With r2SCAN+U, we obtain for CuBe2CoO4 (I-4, no. 82) a calculated band gap of 1.23 eV.
With DD-r2SCANH with spin-orbit coupling, we obtain for NaAsSeS (Pm, no. 6) a calculated band gap of 0.54 eV.
Calculations on ZnIn2GeN4 (I-42m, no. 121) with HSE06 hybrid DFT yield a calculated band gap of 1.52 eV.
With r2SCAN meta-GGA, we obtain for Zn4PdO5 (P4_2/mmc, no. 131) a calculated band gap of 0.29 eV.
With HSE06 hybrid DFT, we obtain for YBO3 (R-3c, no. 167) a calculated band gap of 7.05 eV.
Calculations on Se8S (C2, no. 5) with HSE06 hybrid DFT yield a calculated band gap of 1.84 eV.
With HSE06 hybrid DFT, we obtain for SnO2 (Pbca, no. 61) a calculated band gap of 3.08 eV. As measured, SnO2 (phase not stated) has a band gap of 3.5 eV (approximate value, undoped n-type).
With r2SCAN meta-GGA, we obtain for wurtzite GaAs (P63mc) a calculated band gap of 0.96 eV. In experiments on GaAs (zincblende, F-43m), the band gap is 1.42 eV (298 K).